At the transition-state theory on RPBE with PBEsol's prefactor level, a lone rhodium adatom at an A step on Rh(111) whose edge has ruthenium in every second site (remark: the same calculation in r2SCAN+rVV10 missed its lab check on barriers; the slab's magnetism may be an artefact; the added element's arrangement is assumed) shows a hop frequency per pathway for crossing the descending step at 25 °C of 33000 s⁻¹, a hop frequency per pathway for crossing the descending step at 100 °C of 1.2e+06 s⁻¹, a hop frequency per pathway for crossing the descending step at 250 °C of 7.8e+07 s⁻¹ and a hop frequency per pathway for crossing the descending step at 400 °C of 7.7e+08 s⁻¹.